Calculations on Si-site Zn (Zn_Si) in beta-zirconium monosilicide (Cmcm) (on 1 of 12 sublattice sites) with r²SCAN+SOC yield a density of states within about 0.4 eV of the Fermi level of 0.327 states/eV per atom.
Calculations on a (11-20)-oriented trigonal Ga2PSb surface (P3m1) (4.1 Å slab) with HSE06 yield a calculated band gap of 2.26 eV.
With r²SCAN, we obtain for Al substituting for Si in Rh2AgSi (P4/mmm) (1 in 8) a density of states within about 0.4 eV of the Fermi level of 0.471 states/eV per atom.
With HSE12s, we obtain for the (10-10) surface of Cd6S2Se3Te (P31m) (6.4 Å film) a calculated band gap of 2.69 eV.
Calculations on In substituting for Mg (site 2 of 4) in Ca3Mg7Ag4 (C2/m) (1 in 21) with r²SCAN yield a density of states within about 0.4 eV of the Fermi level of 0.491 states/eV per atom.
Calculations on the (100) surface of Bi2Te2Se (P21/m) (12.3 Å film) with r²SCAN yield a surface energy of 0.12 J/m².
With r²SCAN, we obtain for Rb4IrO4 (C2/m) a volume of 21.4 Å³ per atom.
Calculations on a (010)-oriented orthorhombic ZnAu3Y3Mg2 surface (Amm2) (6.5 Å slab) with HSE06 yield a calculated band gap of 0.00 eV.
Calculations on orthorhombic Fe2ScCP (Cmcm) with r²SCAN yield a volume of 11.6 Å³ per atom.
With PBEsol, we obtain for a (110)-oriented tetragonal Co2VNb surface (P4/mmm) (3.9 Å slab) a surface energy of 2.51 J/m².
Calculations on Li-site Zn (Zn_Li) (site 1 of 2) in tetragonal BeLi2SiSe4 (I-4) (x_Zn = 6.25%) with mTASK yield a calculated widest gap near the Fermi level of 4.336 eV and a calculated gap between filled and empty levels of 0.000 eV.
Calculations on monoclinic ZnN6 (C2) with HSE06 yield a calculated widest gap near the Fermi level of 5.256 eV and a calculated gap between filled and empty levels of 5.256 eV.